{"compound": "copper(II) hexafluoroarsenate", "space_group": "P-1", "method": "r²SCAN+rVV10 shifted to the HSE06 gap", "refractive index at 589 nm at 34° to the c axis": 1.45, "principal refractive index at 589 nm (23° from a)": 1.47, "RI at 589 nm (vibration direction 31° from b)": 1.47}